First-principles data

formula & space group & case & functional & result \\
\hline
Cu$_2$Cr$_6$CN & Fm$\bar{3}$m & +1.2% biaxial strain in the (111) plane & DFT-r2SCAN & density of states within about 0.2 eV of the Fermi level 1.264 states/eV per atom; energy relative to the unstrained cell 2.620 meV/atom; mean in-plane stress, positive in tension 3.413 GPa \\
NiPt$_2$CoFe$_4$ & Cm & -0.75% biaxial strain in the (001) plane & PET-OMat-S (machine-learned potential) & energy relative to the unstrained cell 1.045 meV/atom; mean in-plane stress, positive in tension -1.795 GPa \\
Ta$_2$LiKO$_6$ & R3 & -1.5% biaxial strain in the (0001) plane & DFT-HSE06 & calculated band gap 4.5 eV \\
LiVNBr & P-6m2 & at 4 GPa & PBE+D3(BJ) & lattice constant a 2.988 Å; lattice constant c 12.18 Å; density 5.355 g/cm³; mean distance to the nearest neighbour 2.176 Å \\